Zr4RhPd [Cmmm] by r2SCAN -> electrons per atom (filled shells, Zr 4d) 3.0, band centre from the Fermi level (filled shells, Zr 4d) -1.75 eV, electrons per atom (filled shells, Rh 4d) 8.3, band centre from the Fermi level (filled shells, Rh 4d) -2.88 eV, electrons per atom (filled shells, Pd 4d) 9.2, band centre from the Fermi level (filled shells, Pd 4d) -3.85 eV
Rb2Ac2HfS6 [C2/m] by r2SCAN+rVV10 -> electrons per atom (filled shells, Rb 4p) 6.0, band centre from the valence band top (filled shells, Rb 4p) -9.96 eV, electrons per atom (filled shells, Ac 6d) 1.7, electrons per atom (filled shells, Ac 5f) 0.5, band centre from the valence band top (filled shells, Ac 5f) -2.24 eV, electrons per atom (filled shells, Hf 5d) 2.5
PbGaTeO6 [P-31c] by r2SCAN -> electrons per atom (filled shells, Pb 6s) 1.5, band centre from the Fermi level (filled shells, Pb 6s) -6.17 eV, electrons per atom (filled shells, Pb 6p) 0.9, band centre from the Fermi level (filled shells, Pb 6p) -4.47 eV, electrons per atom (filled shells, Ga 4s) 0.5, band centre from the Fermi level (filled shells, Ga 4s) -6.86 eV
AgCu2AsS4 [I-42m] by r2SCAN -> electrons per atom (filled shells, Ag 4d) 9.8, band centre from the valence band top (filled shells, Ag 4d) -3.76 eV, electrons per atom (filled shells, Cu 3d) 9.7, band centre from the valence band top (filled shells, Cu 3d) -2.12 eV, electrons per atom (filled shells, As 4s) 1.5, band centre from the valence band top (filled shells, As 4s) -13.47 eV
Cs2CrSe2S [C2/c] by r2SCAN+rVV10 -> electrons per atom (filled shells, S 3p) 4.9, band centre from the valence band top (filled shells, S 3p) -2.13 eV
Ti4CoN2 [Cmcm] by r2SCAN -> electrons per atom (filled shells, Ti 3d) 2.7, band centre from the Fermi level (filled shells, Ti 3d) -2.49 eV, electrons per atom (filled shells, Co 3d) 7.8, band centre from the Fermi level (filled shells, Co 3d) -2.30 eV, electrons per atom (filled shells, N 2p) 4.2, band centre from the Fermi level (filled shells, N 2p) -5.21 eV
Th2Pt3CuAl4 [P-4m2] by r2SCAN -> electrons per atom (filled shells, Cu 3d) 9.7, band centre from the Fermi level (filled shells, Cu 3d) -3.37 eV, electrons per atom (filled shells, Al 3p) 2.2, band centre from the Fermi level (filled shells, Al 3p) -3.09 eV
V6InGe [Pm-3] by r2SCAN -> electrons per atom (filled shells, Ge 4s) 1.4, band centre from the Fermi level (filled shells, Ge 4s) -9.47 eV, electrons per atom (filled shells, Ge 4p) 3.3, band centre from the Fermi level (filled shells, Ge 4p) -3.51 eV
Mn2FeGeC [C2/m] by r2SCAN -> electrons per atom (filled shells, Ge 4p) 3.3, band centre from the Fermi level (filled shells, Ge 4p) -3.89 eV, electrons per atom (filled shells, C 2p) 3.6, band centre from the Fermi level (filled shells, C 2p) -5.01 eV
In9Ga2Sn [P4/mmm] by r2SCAN -> electrons per atom (filled shells, Ga 4p) 1.7, band centre from the Fermi level (filled shells, Ga 4p) -3.50 eV, electrons per atom (filled shells, Sn 5s) 1.6, band centre from the Fermi level (filled shells, Sn 5s) -6.50 eV, electrons per atom (filled shells, Sn 5p) 2.3, band centre from the Fermi level (filled shells, Sn 5p) -3.08 eV
Sr3PdSn3 [C2/m] by r2SCAN -> electrons per atom (filled shells, Pd 4d) 9.5, band centre from the Fermi level (filled shells, Pd 4d) -2.78 eV, electrons per atom (filled shells, Sn 5s) 1.6, band centre from the Fermi level (filled shells, Sn 5s) -7.14 eV, electrons per atom (filled shells, Sn 5p) 3.5, band centre from the Fermi level (filled shells, Sn 5p) -1.82 eV
C16H17AlBrNS [P-1] by r2SCAN+rVV10 -> electrons per atom (filled shells, C 2p) 3.0, band centre from the valence band top (filled shells, C 2p) -4.28 eV, electrons per atom (filled shells, S 3p) 3.7, band centre from the valence band top (filled shells, S 3p) -3.80 eV, electrons per atom (filled shells, Br 4p) 5.0, band centre from the valence band top (filled shells, Br 4p) -2.41 eV
YMn4Ga8 [I4/mmm] by r2SCAN -> electrons per atom (filled shells, Y 4d) 2.2, band centre from the Fermi level (filled shells, Y 4d) -2.71 eV, electrons per atom (filled shells, Mn 3d) 5.7, band centre from the Fermi level (filled shells, Mn 3d) -2.71 eV, electrons per atom (filled shells, Ga 4s) 1.1, band centre from the Fermi level (filled shells, Ga 4s) -6.81 eV
C6H4Cl2N2O2 [P2_1/c] by r2SCAN+rVV10 -> electrons per atom (filled shells, N 2p) 2.9, band centre from the valence band top (filled shells, N 2p) -6.76 eV, electrons per atom (filled shells, Cl 3p) 5.0, band centre from the valence band top (filled shells, Cl 3p) -3.62 eV
Ca11GaSb9 [Iba2] by r2SCAN+rVV10 -> electrons per atom (filled shells, Ga 4s) 1.2, band centre from the valence band top (filled shells, Ga 4s) -6.83 eV, electrons per atom (filled shells, Ga 4p) 2.2, electrons per atom (filled shells, Sb 5s) 1.7, band centre from the valence band top (filled shells, Sb 5s) -8.73 eV, electrons per atom (filled shells, Sb 5p) 4.6
RbNp2Br11 [Ibam] by r2SCAN+U -> electrons per atom (filled shells, Rb 4p) 6.0, band centre from the valence band top (filled shells, Rb 4p) -9.81 eV, electrons per atom (filled shells, Np 6d) 2.4, electrons per atom (filled shells, Np 5f) 3.8, band centre from the valence band top (filled shells, Np 5f) -1.37 eV, electrons per atom (filled shells, Br 4p) 5.2
NbTeSe4 [C2/c] by r2SCAN+rVV10 -> electrons per atom (filled shells, Nb 4d) 4.1, electrons per atom (filled shells, Te 5s) 1.9, band centre from the Fermi level (filled shells, Te 5s) -10.74 eV, electrons per atom (filled shells, Te 5p) 4.0, band centre from the Fermi level (filled shells, Te 5p) -2.28 eV, electrons per atom (filled shells, Se 4p) 4.2
Ni2RhIr [Pmm2] by r2SCAN -> electrons per atom (filled shells, Ni 3d) 8.8, band centre from the Fermi level (filled shells, Ni 3d) -2.10 eV, electrons per atom (filled shells, Rh 4d) 8.2, band centre from the Fermi level (filled shells, Rh 4d) -3.39 eV, electrons per atom (filled shells, Ir 5d) 7.9, band centre from the Fermi level (filled shells, Ir 5d) -3.82 eV
LaNi2AsN [Cmcm] by r2SCAN -> electrons per atom (filled shells, La 5d) 1.8, band centre from the Fermi level (filled shells, La 5d) -2.89 eV, electrons per atom (filled shells, La 4f) 0.2, band centre from the Fermi level (filled shells, La 4f) -1.84 eV, electrons per atom (filled shells, Ni 3d) 8.8, band centre from the Fermi level (filled shells, Ni 3d) -2.09 eV
molybdenum diboride (MoB2) [P6_3/mmc] by r2SCAN -> electrons per atom (filled shells, Mo 4d) 5.1, band centre from the Fermi level (filled shells, Mo 4d) -3.90 eV, electrons per atom (filled shells, B 2p) 2.4, band centre from the Fermi level (filled shells, B 2p) -5.66 eV
cubic Laves phase NbCr2 by r2SCAN -> electrons per atom (filled shells, Nb 4d) 4.1, band centre from the Fermi level (filled shells, Nb 4d) -2.40 eV, electrons per atom (filled shells, Cr 3d) 5.2, band centre from the Fermi level (filled shells, Cr 3d) -2.13 eV
Ba3Ni4In4 [I-43m] by r2SCAN -> electrons per atom (filled shells, Ba 5p) 5.9, band centre from the Fermi level (filled shells, Ba 5p) -13.83 eV, electrons per atom (filled shells, Ni 3d) 8.9, band centre from the Fermi level (filled shells, Ni 3d) -1.61 eV, electrons per atom (filled shells, In 5s) 1.5, band centre from the Fermi level (filled shells, In 5s) -5.49 eV
VFe2Rh [P4/mmm] by r2SCAN -> electrons per atom (filled shells, V 3d) 3.8, band centre from the Fermi level (filled shells, V 3d) -2.24 eV, electrons per atom (filled shells, Fe 3d) 6.7, band centre from the Fermi level (filled shells, Fe 3d) -2.84 eV, electrons per atom (filled shells, Rh 4d) 8.4, band centre from the Fermi level (filled shells, Rh 4d) -3.13 eV
W6AlGe [Pm-3] by r2SCAN -> electrons per atom (filled shells, W 5d) 5.0, band centre from the Fermi level (filled shells, W 5d) -3.26 eV, electrons per atom (filled shells, Al 3p) 2.4, band centre from the Fermi level (filled shells, Al 3p) -4.08 eV, electrons per atom (filled shells, Ge 4s) 1.3, band centre from the Fermi level (filled shells, Ge 4s) -10.73 eV